First-principles data

r2SCAN meta-GGA run on Cd4Se3S (space group Pmn21) finished: bulk modulus B_0 = 53 GPa
r²SCAN+rVV10 run on SnZnHgTe4 (space group P-421m, tetragonal) finished: rigidity modulus = 16 GPa, elastic modulus (E) = 40 GPa
r2SCAN meta-GGA run on ReTi5Zr3 (space group P1, triclinic) finished: rigidity modulus = 48 GPa, elastic modulus (E) = 126 GPa
r2SCAN meta-GGA run on NaSc2AsS2 (space group R-3m) finished: rigidity modulus = 39 GPa, elastic modulus (E) = 97 GPa